DFT results

Formula & Symmetry & Method & Result & measured \\
\hline
LiBF4 & Cmcm & hybrid DFT (HSE06) & calculated minimum direct energy gap 11.08 eV; crystal density 2.43 g/cm³; decomposition energy (negative if stable) 19 meV per atom & LiBF4 (orthorhombic): density 1.967 g/cm³ \\
Ca$_4$Be$_5$B$_2$N$_8$ & Cmm2 & DFT-PBE & calculated minimum direct energy gap 2.49 eV & - \\
LiBeH$_3$ & C2/c & DFT-PBE & calculated minimum direct energy gap 4.88 eV & - \\
Cs$_2$MgAs$_2$ & Ibam & hybrid DFT (HSE06) & calculated minimum direct energy gap 1.10 eV & - \\
Cs$_2$(OH)$_2$·H$_2$O & Pmm2 & hybrid DFT (HSE06) & calculated minimum direct energy gap 4.92 eV & - \\
CaHgO$_2$ & R-3m & hybrid DFT (HSE06) & calculated minimum direct energy gap 4.31 eV; crystal density 6.48 g/cm³; decomposition energy (negative if stable) -129 meV per atom & - \\
HgIn$_2$SiTe$_4$ & I-42m & hybrid DFT (HSE06) & calculated minimum direct energy gap 0.18 eV & - \\
As$_2$O$_3$ & Fdd2 & hybrid DFT (HSE06) & calculated minimum direct energy gap 5.22 eV & As2O3 (monoclinic, P21/c): band gap 4.0 eV \\
K2ZnF4 & I4/mmm & hybrid DFT (HSE06) & calculated minimum direct energy gap 8.14 eV & - \\
LiMoSe$_2$ & P-1 & hybrid DFT (HSE06) & calculated minimum direct energy gap 1.30 eV & - \\
HfTeSe & P3m1 & hybrid DFT (HSE06) & calculated minimum direct energy gap 1.31 eV & - \\
VF$_3$ & C2/c & DFT (r2SCAN) & calculated minimum direct energy gap 1.00 eV & - \\
Sr$_2$NI & R-3m & hybrid DFT (HSE06) & calculated minimum direct energy gap 2.88 eV & - \\
BaAg2O4 & Fmmm & hybrid DFT (HSE06) & calculated minimum direct energy gap 2.79 eV & - \\
Lu2I3Cl3 & R32 & hybrid DFT (HSE06) & calculated minimum direct energy gap 4.43 eV & - \\
TlBaBr3 & Pnma & hybrid DFT (HSE06) & calculated minimum direct energy gap 3.91 eV & - \\